DFT results

We ran r²SCAN+rVV10 on ThH2Cl2 in R-3m and found that its mean atomic volume is 19.1 Å3/atom.

When monoclinic K₂TbYSe₄ in No. 10 is calculated with r²SCAN+rVV10, the mean atomic volume is 28.6 Å3/atom.

When monoclinic CrHCl₄ in No. 15 is calculated with r²SCAN+U+rVV10, the mean atomic volume is 23.2 Å3/atom.

When triclinic C₁₉H₁₁N₃ in No. 2 is calculated with r²SCAN+rVV10, the mean atomic volume is 10.2 Å3/atom.

When C12H16N2O5S in P-1 is calculated with r²SCAN+rVV10, the mean atomic volume is 9.2 Å3/atom.

When triclinic Sr₃Ca₅Mn₅Ti₃O₂₄ in No. 1 is calculated with r²SCAN+U, the mean atomic volume is 10.9 Å3/atom.

When monoclinic TlHg₅Br₁₁ in No. 12 is calculated with r²SCAN+rVV10, the mean atomic volume is 31.1 Å3/atom.

We ran r2SCAN meta-GGA on monoclinic BaNi₂Sb₂ in No. 11 and found that its mean atomic volume is 22.0 Å3/atom.

We ran r2SCAN meta-GGA on tetragonal Hf₂FeIn in No. 123 and found that its mean atomic volume is 18.8 Å3/atom.

When orthorhombic WRh₂Pd in No. 59 is calculated with r2SCAN meta-GGA, the mean atomic volume is 14.3 Å3/atom.

We ran r²SCAN+rVV10 on monoclinic Tl₃NdY₂Se₆ in No. 12 and found that its mean atomic volume is 29.2 Å3/atom.

When orthorhombic Sr₃Au₄Bi₄ in No. 71 is calculated with r²SCAN+rVV10, the mean atomic volume is 29.0 Å3/atom.

When Cm(CN2)Cl in P21/m is calculated with r2SCAN meta-GGA, the mean atomic volume is 15.0 Å3/atom.

We ran r2SCAN meta-GGA on monoclinic Y₃Ir₇Si₄ in No. 12 and found that its mean atomic volume is 16.2 Å3/atom.

We ran r2SCAN meta-GGA on tetragonal SrRh₄In₂Ge₄ in No. 121 and found that its mean atomic volume is 19.0 Å3/atom.

We ran r²SCAN+rVV10 on La3Y5Se8 in R-3m and found that its mean atomic volume is 25.3 Å3/atom.